First-principles data

[rev-vdW-DF2] SnPbO2 [P4/nmm, No. 129], neutral Sn-on-Pb antisite, (001)-oriented, in-plane biaxial strain of +1.6%, supercell size 32 atoms: mean outward shift of the defect site's first shell of neighbours = -0.081 Å, largest shift of a host atom = 0.083 Å
[GGA-PBEsol] Sn3Ba [P6_3/mmc, No. 194], neutral Ba vacancy, 24-atom supercell: mean outward shift of the defect site's first shell of neighbours = -0.114 Å, largest shift of a host atom = 0.132 Å
[GGA-PBEsol] ordered In0.75Ga0.25As [P1, No. 1], neutral In vacancy (site 3 of 3), 32-atom supercell: mean outward shift of the defect site's first shell of neighbours = -0.415 Å, largest shift of a host atom = 0.508 Å
[r²SCAN] ordered AlSb0.25P0.25As0.5 [Pm, No. 6], neutral As-on-P antisite, 32-atom supercell: mean outward shift of the defect site's first shell of neighbours = 0.063 Å, largest shift of a host atom = 0.065 Å
[GGA-PBEsol] InGa2Al3N6 [P3m1], neutral Ga-on-Al antisite (site 3 of 3), 36-atom cell: mean outward shift of the defect site's first shell of neighbours = 0.047 Å, largest shift of a host atom = 0.051 Å
[GGA-PBEsol] ordered Ge0.3Si0.7 [R3m, No. 160], neutral Si-on-Ge antisite (next to 4 Ge), 40-atom supercell: mean outward shift of the defect site's first shell of neighbours = -0.037 Å, largest shift of a host atom = 0.047 Å
[GGA-PBE] PbGaTa6 [Pm-3, No. 200], neutral Pb vacancy, 32-atom supercell: mean outward shift of the defect site's first shell of neighbours = -0.123 Å, largest shift of a host atom = 0.134 Å
[GGA-PBEsol] TaSiC2 [P6_3mc, No. 186], neutral C vacancy (3-fold site), 32-atom supercell: mean outward shift of the defect site's first shell of neighbours = -0.081 Å, largest shift of a host atom = 0.306 Å
[DFT-LDA] Ta5Si3 [Fmmm, No. 69], neutral Ta-on-Si antisite (10-fold site), 32-atom supercell: mean outward shift of the defect site's first shell of neighbours = 0.043 Å, largest shift of a host atom = 0.056 Å
[GGA-PBE] AlCuBe4 [Cm, No. 8], neutral Be-on-Al antisite, (110)-oriented, in-plane biaxial strain of -4.5%, supercell size 36 atoms: mean outward shift of the defect site's first shell of neighbours = -0.039 Å, largest shift of a host atom = 0.059 Å
[GGA-PBE] PtTe [R-3m, No. 166], neutral Te vacancy, (0001)-oriented, in-plane biaxial strain of -1%, supercell size 28 atoms: mean outward shift of the defect site's first shell of neighbours = -0.048 Å, largest shift of a host atom = 0.152 Å
[GGA-PBE] normal spinel TiMg2O4, neutral Ti vacancy, 28-atom supercell: mean outward shift of the defect site's first shell of neighbours = 0.314 Å, largest shift of a host atom = 0.323 Å